## (100) ordered PbS0.5Se0.5 surface (P4/nmm), 4.3 Å thick film
SevenNet-l3i5 (machine-learned potential) results
surface energy: 0.15 J/m^2

## (100) Ti2VMoN2 surface (Imm2), 8.0 Å thick film
LDA results
remark: doubtful: it includes the strain energy of another functional's geometry
surface energy: 2.36 J/m^2

## (010) ordered Hf0.5Ti1.5N surface (Amm2), 10.4 Å thick film
GGA-PBE results
remark: doubtful: it includes the strain energy of another functional's geometry
surface energy: 2.17 J/m^2

## (11-20) MgAl2N2 surface (R-3m), 9.1 Å thick film
LDA results
remark: doubtful: it includes the strain energy of another functional's geometry
surface energy: 2.07 J/m^2

## (110) AuCu2Sn3 surface (C2/m), 8.2 Å thick film
LDA results
remark: doubtful: it includes the strain energy of another functional's geometry
surface energy: 1.14 J/m^2

## (100) ordered Hf0.5Ti0.5O2 surface (Pmn21), 5.8 Å thick film
GGA-PBE results
remark: doubtful: it includes the strain energy of another functional's geometry
surface energy: 0.38 J/m^2

## (001) W2MoSi6 surface (C222), 19.8 Å thick film
GGA-PBE results
remark: doubtful: it includes the strain energy of another functional's geometry
surface energy: 1.98 J/m^2

## (110) cubic indium mononitride surface, 16.1 Å thick film
PBE+rVV10L results
remark: doubtful: it includes the strain energy of another functional's geometry
surface energy: 1.51 J/m^2